Calculated properties

Pb2Ti3O8 (C2/m) / DFT (PBEsol) / E_form: -2.5 eV/atom